ωB97M-V/SMD//B3LYP-D4 gives the oxidation of the Ge–Si bond in GeH2(OH)-SiH3 (a cluster model of SiGe) by aqueous H2O2 in the presence of F⁻ (+3 explicit H2O, [preassociated etchant] = 1 M, stepwise oxidation) (remark: this method missed its lab check; ωB97M-V's barriers for Ge and SiGe are far above those from measured etch rates) a Gibbs free energy of activation ΔG‡ at 25 °C for the greatest climb from the reactants or any previously reached minimum of 81.7 kJ mol⁻¹ and a log₁₀(k_TST/s⁻¹) per bond (25 °C, [preassociated etchant] = 1 M) of -1.5.
LC-ωPBE-D3(BJ)/SMD//B3LYP-D4 gives H3O⁺-mediated Si–N hydrolysis in the SiN_x cluster model Si(OH)3-NHSi(NH2)3 in aqueous acid (3 additional explicit water molecules, 1 M etchant, associative mechanism) (remark: this method missed its lab check; ωB97M-V's Si-N barriers are far below those from measured etch rates) a Gibbs free energy of activation ΔG‡ at 25 °C for the greatest climb from the reactants or any previously reached minimum of 53.8 kJ mol⁻¹ and a decadic logarithm of the Eyring–Polanyi rate per bond in s⁻¹ at 25 °C with etchant at 1 mol dm⁻³ of 3.4.